Crystal, Space group, Theory, Formation energy [eV/atom]
Sr4ZnSn, P-1, r2SCAN, -0.38
Li2La3In4, C2/m, r2SCAN, -0.57
Nb4VW3, Pmmn, r2SCAN, -0.02
La5AuTe4, I4/m, r2SCAN+rVV10, -1.64
Ce2UN4, Pbam, r2SCAN, -1.71
Co3Ga7, Im-3m, r2SCAN, -0.09
Ba2LaNbO6, R-3, r2SCAN, -3.29
NaDyTe2, R-3m, r2SCAN+rVV10, -1.57